Computed values

(001) Zr₂CoGe surface (P2₁/m, #11), 13.7 Å slab
functional: HSE06
theoretical VBM–CBM gap: 0.00 eV

MgMn₂Cl₆ (C2/m, #12), neutral point defect V_Cl (next to 3 Mn), pure-element reservoirs, 36-atom supercell
functional: r2SCAN+rVV10
remark: not the ground state
ΔEf: 4.11 eV